Calculated properties

RPBE on rescaled PBEsol geometries run on platinum (space group Fm3̄m), suspended (111)-oriented film, 1.13 nm in thickness,, 5 layers of atoms, upper face decorated with ordered chlorine adatoms at an areal density of 7.5 nm⁻² (remark: not checked against measurements; the adsorbed atoms are so close that they probably repel and overlap) finished: adsorption energy per Cl atom relative to ½ Cl₂ (negative = bound, no ZPE) = -0.59 eV
PBEsol on rescaled r2SCAN geometries run on cobalt monosilicide (space group P2₁3), suspended (110)-oriented film, 0.62 nm in thickness,, 12 atomic planes, Si termination top and bottom (termination plane 0.58 Å above the next Co/Si plane), top face covered by 3.7 Cl/nm² in an ordered layer (remark: not checked against measurements) finished: adsorption energy per Cl atom relative to ½ Cl₂ (negative = bound, no ZPE) = -2.06 eV
r²SCAN run on scandium trialuminide (space group Pm3̄m), suspended (110)-oriented film, 1.3 nm in thickness,, 9 atomic layers, Al-terminated on both sides, ordered Cl adlayer of 4.2 atoms/nm² on the top surface (remark: not checked against measurements) finished: adsorption energy per Cl atom relative to ½ Cl₂ (negative = bound, no ZPE) = -2.69 eV
r²SCAN run on copper dialuminide (space group I4/mcm), suspended (110)-oriented film, 0.99 nm in thickness,, 9 atomic layers, Al termination on both faces, as-cut d12 = 1.35 Å to the subsurface Al layer, ordered Cl overlayer on the top face, coverage 4.9 atoms nm⁻² (remark: not checked against measurements) finished: adsorption energy per Cl atom relative to ½ Cl₂ (negative = bound, no ZPE) = -2.59 eV